Simulation summary

Task: estimate the r2SCAN+SOC result for TlAgMg2F6 in #225.
Answer: valence-band spin-splitting energy 0.00 meV, valence-band spin-splitting coefficient α 0.00 eV Å, spin splitting of the conduction band 0.00 meV and conduction-band spin-splitting coefficient α 0.00 eV Å

Q: What does r2SCAN+SOC give for Sr5Ga2P6 in #55?
A: The valence-band spin-splitting energy is 0.00 meV, the valence-band spin-splitting coefficient α is 0.00 eV Å, the spin splitting of the conduction band is 0.00 meV and the conduction-band spin-splitting coefficient α is 0.00 eV Å.

Q: What does r2SCAN+SOC give for K2SnF8 in #12?
A: The valence-band spin-splitting energy is 0.00 meV, the valence-band spin-splitting coefficient α is 0.00 eV Å, the spin splitting of the conduction band is 0.00 meV and the conduction-band spin-splitting coefficient α is 0.00 eV Å.

Q: What does r2SCAN+SOC give for NaSr3SbO6 in #167?
A: The valence-band spin-splitting energy is 0.00 meV, the valence-band spin-splitting coefficient α is 0.00 eV Å, the spin splitting of the conduction band is 0.00 meV and the conduction-band spin-splitting coefficient α is 0.00 eV Å.

Task: estimate the r2SCAN+SOC result for K3PH6 in #36.
Answer: valence-band spin-splitting energy 0.00 meV and spin splitting of the conduction band 0.00 meV

Q: What does r2SCAN+SOC give for CdZrBr6 in #163?
A: The valence-band spin-splitting energy is 0.00 meV, the valence-band spin-splitting coefficient α is 0.00 eV Å, the spin splitting of the conduction band is 0.00 meV and the conduction-band spin-splitting coefficient α is 0.00 eV Å.

Task: estimate the r2SCAN+SOC result for Cs2BaZnF6 in Fm-3m.
Answer: valence-band spin-splitting energy 0.00 meV, valence-band spin-splitting coefficient α 0.00 eV Å, spin splitting of the conduction band 0.00 meV and conduction-band spin-splitting coefficient α 0.00 eV Å

Task: estimate the r2SCAN+SOC result for RbSbB2O6 in Pmn21.
Answer: valence-band spin-splitting energy 10 meV, valence-band spin-splitting coefficient α 0.07 eV Å and spin splitting of the conduction band 0.00 meV